Computed values

We ran HSE06 hybrid DFT on fluorine incorporated in place of oxygen in the amorphous Ga$_2$O$_3$ network (O site originally coordinated by three Ga at 1.86, 1.86 and 1.91 Å, Fermi level at the CBM, relative to ½F$_2$ and ½O$_2$) (remark: a learned potential made the glass; not checked against measurements; one site in one model; includes a lasting rearrangement of the glass) and found that its formation energy in charge state -1 is 0.11 eV. We ran HSE06 ΔSCF on r2SCAN+rVV10 geometries on an N atom (in C3H10N, which has no bond to the surface; bonded to 2 H and 2 C; donating 2 H bonds to O) of reacted HNEtMe (turned into C3H10N (with H from the slab, with no bond to the surface)) on amorphous SiO2 with 4.1 OH per nm² (coverage 0.69 per nm²) (remark: not checked against measurements; one small patch, and a learned potential made the glass; the surface is metastable, as it has a lower form; other products may be lower) and found that its core-level N 1s binding-energy shift (relative to N bonded to H and 2 C in gaseous HNEtMe) is 2.24 eV. We ran scalar-relativistic r2SCAN on an isolated pair of neutral Sc and Se atoms (lowest electronic state found, relative to the separate atoms) (remark: not checked against measurements) and found that its energy relative to the separated atoms at R = 1.2 Å is 48.56 eV, its energy relative to the separated atoms at R = 1.3 Å is 31.53 eV, its energy relative to the separated atoms at R = 1.4 Å is 20.36 eV, its energy relative to the separated atoms at R = 1.5 Å is 11.90 eV, its energy relative to the separated atoms at R = 1.6 Å is 5.991 eV and its energy relative to the separated atoms at R = 1.8 Å is -0.859 eV. When a C atom (in C6H6N; bonded to N and 2 C) of the adsorbed product of the step aniline → NHPh* + H* (aniline dissociates at a bond to H) on bare Ru(0001) slab (adsorbate coverage of 0.99 per nm²) is calculated with PBEsol ΔSCF on r2SCAN+rVV10 geometries (remark: not checked against measurements; the product may have lower forms), the core-level C 1s binding-energy shift (relative to C bonded to N and 2 C in gaseous aniline, after adding the adsorbate-free surface's work function) is -0.68 eV. We ran HSE06-D3(BJ)//r2SCAN+rVV10 on the reaction SiHCl3(g) → SiHCl2* + Cl* (dissociative adsorption) at the two atoms of one dimer (bare Ge and bare Ge) on otherwise H-covered Si0.75Ge0.25(001)-2×1, strained to the lattice of Si (−1.0%) (2.36 nm² cell) (remark: r2SCAN+rVV10 missed its lab check on barriers; one random arrangement of the alloy) and found that its activation energy with respect to the adsorbed reactant is 0.39 eV, its transition-state energy relative to the separated reactants is -0.15 eV, its energy barrier of the reverse step is 1.77 eV and its overall energy barrier (largest rise from any state to a later one) is 0.39 eV. We ran HSE06-D3(BJ)//r2SCAN+rVV10 on the reaction NH2* + Hacac → acac* + NH3 (Hacac = acetylacetone (enol)) on AlN(0001) with θ(NH$_2$) = 0.75 and θ(NH$_3$) = 0.25 per top-layer Al atom (1.00 nm² surface unit cell) (remark: r2SCAN+rVV10 missed its lab check on barriers; from a constrained structure, not a true saddle; the polar slab has an unscreened field) and found that its energy barrier with respect to the adsorbed state is 3.78 eV and its transition-state energy relative to the separated reactants is 3.20 eV. We ran optB88-vdW//rev-vdW-DF2 on CHCO(a) → CH(a) + CO(a) on the cobalt (0001) surface (remark: the same calculation in rev-vdW-DF2 missed its lab check) and found that its activation energy from the adsorbed reactant is 0.42 eV. We ran transition-state theory on r2SCAN+rVV10 on the reaction [C4H9S]* + MoO2Br2 → Br* + [C4H9S]MoO2Br* at a full inhibitor layer of butanethiol (bound by BuSH → C4H9S* + ½ H2; 5.6 per nm²), less one molecule per cell, on clean (100)-oriented TiN surface (supercell area 1.78 nm², p$_{gas}$ = 10 Pa) (remark: not checked against measurements; a higher saddle may lie on the way; from a constrained structure, not a true saddle; in the adsorbed product the ligand only bridges to the surface; its electronic state is in doubt; other bonds change too; the product can fall back, so it assumes a further step that takes 1 s; the reference layer relaxed to a lower form; the top may be a constrained point on the way into the layer; with estimated vibrations) and found that its log10 of net reaction events per site per second at 250 °C, disregarding competing reactions is 0.4, its log10 of net reaction events per site per second at 400 °C, disregarding competing reactions is 0.0 and its log10 of net reaction events per site per second at 550 °C, disregarding competing reactions is -1.5. When the bond-breaking step that turns adsorbed CH$_3$C(CH)NCHCHNC(CH$_3$)CH$_3$ into adsorbed CH$_3$C(CH)NCHCHNC(CH$_2$)CH$_3$ plus hydrogen adatom on Al/Ni-terminated NiAl(110) is calculated with RPBE//rev-vdW-DF2 (remark: not checked against measurements), the reaction energy with each species adsorbed separately is 0.44 eV. We ran rev-vdW-DF2 on Al(C2H5)3I adsorbed on Al/Sc-terminated Al3Sc(111) and found that its shortest interfacial C–Sc bond, adsorbate C to surface Sc is 2.73 Å, its shortest interfacial I–Sc bond, adsorbate I to surface Sc is 2.97 Å, its shortest interfacial I–Al bond, adsorbate I to surface Al is 3.09 Å, its longest aluminum-carbon bond length in the adsorbate is 2.02 Å, its d_C–C of the adsorbed species is 1.54 Å and its Al–I bond length in the adsorbate is 3.04 Å. When gaseous InHF2 (name: difluorohydridoindium) is calculated with ωB97M-V//ωB97X-D3(BJ), the ΔE for cation relaxation from the neutral equilibrium structure to a rearranged structure is -3.92 eV and the energy change on structural relaxation of the anion after vertical electron attachment is -1.31 eV. When the gas-phase ion-pair formation e⁻ + Si(OMe)3(OEt) → Si(OMe)2(OEt)⁺ + OCH3⁻ + e⁻ is calculated with B2GP-PLYP-D3(BJ)//ωB97X-D3(BJ) (remark: not checked against measurements), the 0 K thermochemical threshold energy is 9.70 eV. When the reaction Zn* + 2 F* + HI(g) → Zn vacancy + ZnFI(g) + HF(g) at a top Zn atom (originally bonded to 5 F) on ZnF$_2$(110) (surface unit cell of 1.65 nm²) is calculated with HSE06-D3(BJ)//r2SCAN+rVV10 (remark: r2SCAN+rVV10 missed its lab check on which materials etch), the overall energy of reaction per atom etched is 2.55 eV. We ran HSE06 on r2SCAN geometries on an In atom (bonded to 4 O; 3.80 Å from the defect) at an O vacancy (charge 0; the missing O was bonded to 3 In; nearest metals In at 1.3 Å, In at 1.9 Å, In at 2.6 Å, In at 3.6 Å and Zn at 3.8 Å) in amorphous InGaZnO_x (In/Ga/Zn molar ratio 3/1/2) (remark: such values missed their lab check, which had only other elements; a learned potential made the glass) and found that its C_Q(¹¹⁵In) is 268 MHz. We ran r2SCAN meta-GGA on a Ga atom (bonded to 4 O; 3.04 Å from the defect) at an O vacancy (charge +2; the missing O was bonded to 1 Ga and 2 Zn; nearest metals Zn at 2.3 Å, Ga at 2.3 Å, Ga at 3.0 Å, Zn at 3.2 Å and Ga at 3.8 Å) in amorphous InGaZnO4 of low density (5.53 g/cm³) (remark: not checked against measurements; a learned potential made the glass; includes a lasting rearrangement of the glass; without the cell's charged background, about 0.2 eV higher per unit of positive charge; with the core hole its sign may differ) and found that its initial-state ΔBE(Ga 1s) vs. the Ga mean in the defect-free film is -0.07 eV and its initial-state contribution to the Ga 1s binding energy shift, referenced to the same atom with no defect present is 0.05 eV. We ran RPBE + dilute-defect thermodynamics with r2SCAN vibrations on Ni$_\text{Si}$ in orthorhombic nickel monosilicide (space group Pnma, No. 62) (remark: not checked against measurements) and found that its log₁₀ of the thermal-equilibrium defect concentration per lattice site at 400 °C at exact stoichiometry is -12.0, its log10 of the equilibrium defect site fraction (per lattice site) at 400 °C, 0.2 at.% Ni excess is -2.7 and its log10 of the equilibrium defect site fraction (per lattice site) at 400 °C, 0.2 at.% Si excess is -22.6. We ran r2SCAN+rVV10 on a slab model of the tetragonal HfO$_2$ (101) surface (P42/nmc, free-standing, 8 cation layers) (Miller indices based on a 3.6 × 3.6 × 5.2 Å unit cell, relaxed in-plane lattice constants, areas taken before relaxation, unpassivated) (remark: not checked against measurements; the film left that phase as it relaxed, and what it became depends on the search) and found that its mean d(M–O_3c) at the surface is 2.12 Å, its mean Bader charge of 3-coordinate oxygen at the surface is -1.32 e, its mean d(M–O_4c) at the surface is 2.17 Å and its mean Bader charge of 4-coordinate oxygen at the surface is -1.34 e. When the reaction [C4H9O3P]H* + Ru(EtCp)2 → [C4H9O3P]Ru(EtCp)* + EtCpH (Ru(EtCp)2 = bis(ethylcyclopentadienyl)ruthenium) at a full inhibitor layer of butylphosphonic acid (bound by BuPO3H2 + OH* → PC4H10O3* + H2O; 5.4 per nm²) on a-Al$_2$O$_3$ with an OH site density of 7.2 sites/nm² (1.11 nm² surface unit cell) is calculated with r2SCAN+rVV10 (remark: not checked against measurements; one patch of a glass that a learned potential made; the reference layer relaxed to a lower form; the separated products may be too high; the slab has a lower form), the reaction energy from the separated reactants to the separated products is 2.65 eV. We ran HSE06 hybrid DFT on Ta$_\text{i}$ in beta-trisilicon tetranitride (charge +2, spin 3/2, about S6 symmetry, nucleus: N with 3 Si at 1.70 to 1.74 Å, 4.47 Å from the atom with the most spin, mean of 6 alike) and found that its ¹⁴N isotropic hyperfine coupling constant is 0.58 MHz, its dipolar hyperfine coupling T of ¹⁴N (A∥ = A$_{iso}$ + 2T) is 0.12 MHz, its ¹⁴N quadrupole coupling constant e²qQ/h is -2.40 MHz, its electric field gradient asymmetry parameter is 0.05, its Voronoi atomic spin population ρ is 0.004 electrons and its integrated s spin density inside the atomic PAW sphere is 0.001 electrons. We ran harmonic transition-state theory on RPBE//rev-vdW-DF2 on the reaction cyclo[CH2CH2CH2CH2CH]* → cyclo[CH2CH2CH2CHCH]* + H* on Mo(111) and found that its log₁₀ of the forward rate constant k$_f$ (s⁻¹) at 200 °C is 10.5, its log₁₀ of the forward rate constant k$_f$ (s⁻¹) at 300 °C is 11.0, its log₁₀ of the forward rate constant k$_f$ (s⁻¹) at 400 °C is 11.3 and its log10 of the reverse rate constant in s⁻¹ at 300 °C, per site at unit coverages is 7.0. When the gas-phase dissociative ionization e⁻ + Si(allyl)F3 → Si(allyl)F2⁺ + F + 2 e⁻ is calculated with CCSD(T)//ωB97X-D3(BJ) (remark: not checked against measurements), the 0 K thermochemical threshold energy is 14.29 eV. We ran r2SCAN + spin-orbit coupling on L21 AlZrPd$_2$ (structure optimized with r2SCAN) (remark: the lattice has imaginary phonons at 295 K in one or more functionals) and found that its ρ₀λ product (constant mean free path approximation) is 11.3 ×10⁻¹⁶ Ω m². When a free-standing (111) slab of polar orthorhombic (Pca21) Hf$_{0.5}$Zr$_{0.5}$O$_2$ with 6 cation layers (polar axis along [001], Hf and Zr ordered in alternate layers, 1×2 supercell, OH⁻ and H⁺ adsorbed on the positive and negative faces respectively, 2 of each per 91 Å²) is calculated with r2SCAN+rVV10 (remark: not checked against measurements), the effective coordination number (ECN) in cation layer 1, counting from the positively polarised face is 6.0, the effective coordination number (ECN) in cation layer 2, counting from the positively polarised face is 6.7, the effective coordination number (ECN) in cation layer 3, counting from the positively polarised face is 6.8, the effective coordination number (ECN) in cation layer 4, counting from the positively polarised face is 6.8, the effective coordination number (ECN) in cation layer 5, counting from the positively polarised face is 6.8 and the effective coordination number (ECN) in cation layer 6, counting from the positively polarised face is 5.9. When the gas-phase reaction NbBr → Nb + Br is calculated with a collision-limit estimate on CCSD(T)//PBE0-D3(BJ) (remark: not checked against measurements; spin-orbit coupling is treated only roughly), the log10(k∞,max/s⁻¹) at 200 °C is -26.8, the log10(k∞,max/s⁻¹) at 300 °C is -19.6 and the log10(k∞,max/s⁻¹) at 400 °C is -14.5.